Calculated properties

Compound, Space group, Theory, V_zz(K) [×10²¹ V/m²], Potassium electric field gradient (EFG) asymmetry parameter, Absolute value of eQV_zz/h at the potassium nucleus [MHz], Highest NQR transition frequency for K [MHz], V_zz(Ca) [×10²¹ V/m²], Calcium electric field gradient (EFG) asymmetry parameter
KCaFeBr₅, "C2/c, #15", r2SCAN+U+rVV10, 1.87, 0.19, 2.73, 1.37, -2.38, 0.25